Simulation summary

Compound	Space group	Functional	Result
Ti3TaMo8	Immm	r²SCAN	⟨V_Bader⟩(Ti) 10.4 Å3; ⟨V_Bader⟩(Ta) 16.4 Å3; ⟨V_Bader⟩(Mo) 17.8 Å3
K3CeBi3S8	R-3m	r²SCAN+rVV10	⟨V_Bader⟩(K) 21.6 Å3; ⟨V_Bader⟩(Ce) 18.4 Å3; ⟨V_Bader⟩(Bi) 22.1 Å3; ⟨V_Bader⟩(S) 33.3 Å3
NiZr3S6	R-3	r²SCAN	⟨V_Bader⟩(Ni) 10.9 Å3; ⟨V_Bader⟩(Zr) 12.6 Å3; ⟨V_Bader⟩(S) 24.7 Å3
Li4CoPtO6	C2	r²SCAN+U	⟨V_Bader⟩(Li) 2.9 Å3; ⟨V_Bader⟩(Co) 6.7 Å3; ⟨V_Bader⟩(Pt) 12.2 Å3; ⟨V_Bader⟩(O) 12.1 Å3
Ti3Nb4Mo2	C2/m	r²SCAN	⟨V_Bader⟩(Ti) 11.6 Å3; ⟨V_Bader⟩(Nb) 19.5 Å3; ⟨V_Bader⟩(Mo) 20.3 Å3
MoIr3Al2	P4/mmm	r²SCAN	⟨V_Bader⟩(Mo) 13.0 Å3; ⟨V_Bader⟩(Ir) 20.7 Å3; ⟨V_Bader⟩(Al) 4.0 Å3
Sr2PdP3	P21/c	r²SCAN	⟨V_Bader⟩(Sr) 18.8 Å3; ⟨V_Bader⟩(Pd) 23.4 Å3; ⟨V_Bader⟩(P) 24.8 Å3
BaPd2InGa	P4/nmm	r²SCAN	⟨V_Bader⟩(Ba) 25.6 Å3; ⟨V_Bader⟩(Pd) 24.0 Å3; ⟨V_Bader⟩(In) 22.8 Å3; ⟨V_Bader⟩(Ga) 17.4 Å3